Computed values

| formula | system | method | remark | total cross section for ionization by electron impact at 100 eV [Å²] | total cross section for ionization by electron impact at 200 eV [Å²] | total cross section for ionization by electron impact at 500 eV [Å²] | total cross section for ionization by electron impact at 1000 eV [Å²] |
|---|---|---|---|---|---|---|---|
| gaseous AlMe2(OCH2CF3) | name: dimethyl(2,2,2-trifluoroethoxo)aluminium | binary-encounter-Bethe (BEB) theory on G0W0 levels//ωB97X-D3(BJ) | not checked against measurements | 17.9 | 15.0 | 9.20 | 5.69 |
| gaseous Nb(CF3)Cl4 | name: tetrachloro(trifluoromethyl)niobium | binary-encounter-Bethe (BEB) theory on Hartree-Fock orbitals with an ωB97M-V threshold | not checked against measurements | 18.5 | 15.4 | 9.40 | 5.80 |
| gaseous SiCl3(OAc) | name: (acetato)trichlorosilane | binary-encounter-Bethe (BEB) theory on G0W0 levels//ωB97X-D3(BJ) | not checked against measurements | 19.2 | 15.4 | 9.07 | 5.50 |
| gaseous MoCl5(SH) | name: pentachloro(sulfanyl)molybdenum | binary-encounter-Bethe (BEB) theory on G0W0 levels//ωB97X-D3(BJ) | not checked against measurements | 25.4 | 19.5 | 11.1 | 6.66 |
| gaseous NbCl4(OiPr) | name: tetrachloro(isopropoxo)niobium | binary-encounter-Bethe (BEB) theory on Hartree-Fock orbitals with an ωB97M-V threshold | not checked against measurements | 23.6 | 18.9 | 11.1 | 6.73 |
| gaseous TiH2F2 | name: difluorodihydridotitanium | binary-encounter-Bethe (BEB) theory on G0W0 levels//ωB97X-D3(BJ) | not checked against measurements | 6.57 | 5.77 | 3.70 | 2.33 |
| gaseous triazole | name: 1,2,4-triazole | binary-encounter-Bethe (BEB) theory on G0W0 levels//ωB97X-D3(BJ) | not checked against measurements | 9.82 | 8.06 | 4.85 | 2.97 |
| gaseous GeCl(NH2)3 | name: triaminochlorogermane | binary-encounter-Bethe (BEB) theory on G0W0 levels//ωB97X-D3(BJ) | not checked against measurements | 14.5 | 11.4 | 6.65 | 4.01 |
| gaseous OtBu | name: tert-butoxyl radical | binary-encounter-Bethe (BEB) theory on G0W0 levels//ωB97X-D3(BJ) | not checked against measurements | 12.6 | 10.2 | 6.03 | 3.67 |
| gaseous LaFCl2 | name: dichlorofluorolanthanum | binary-encounter-Bethe (BEB) theory on G0W0 levels//ωB97X-D3(BJ) | not checked against measurements | 13.0 | 10.2 | 6.01 | 3.64 |
| gaseous WF5(NH2) | name: amidopentafluorotungsten | binary-encounter-Bethe (BEB) theory on G0W0 levels//ωB97X-D3(BJ) | not checked against measurements | 12.4 | 11.3 | 7.39 | 4.69 |
| gaseous BF3(SMe2) | name: (dimethyl sulfide)trifluoroboron | binary-encounter-Bethe (BEB) theory on G0W0 levels//ωB97X-D3(BJ) | not checked against measurements | 14.0 | 11.9 | 7.35 | 4.56 |